orthorhombic Hf2Zr2CN3 in Cmmm
functional: GAM
V/N: 12.2 A^3/atom

tetragonal CaPd2PAs in I4mm
functional: MACE-MPA-0 (machine-learned potential)
V/N: 18.2 A^3/atom

HfTaCu in P4/mmm
functional: DFT (r2SCAN)
V/N: 17.3 A^3/atom

tetragonal gadolinium silver oxide (GdAgO) in P4/nmm
functional: HISS
V/N: 19.4 A^3/atom

orthorhombic GaAl3P3N in Amm2
functional: BEEF-vdW
V/N: 18.3 A^3/atom

orthorhombic strontium orthogermanate (Sr2GeO4) in Fddd
functional: DFT-PBEsol
V/N: 15.8 A^3/atom

Co4ZrTaSi4 in Cmmm, +1.6% biaxial strain in the (001) plane
functional: hybrid DFT (HSE06)
V/N: 13.0 A^3/atom

trigonal calcium lanthanum zinc arsenide (CaLaZn2As2) in P-3m1
functional: PET-OMat-S (machine-learned potential)
V/N: 22.8 A^3/atom

monoclinic GaPS2Se2 in C2
functional: DFT (r2SCAN)
V/N: 24.9 A^3/atom

monoclinic In3AlN3Sb in Cm
functional: DFT (r2SCAN)
V/N: 17.7 A^3/atom

orthorhombic ScHfNO2 in I212121
functional: MACE-MPA-0 (machine-learned potential)
V/N: 12.4 A^3/atom

RhBr3 in C2/m, at 4 GPa
functional: DFT (LDA)
V/N: 22.0 A^3/atom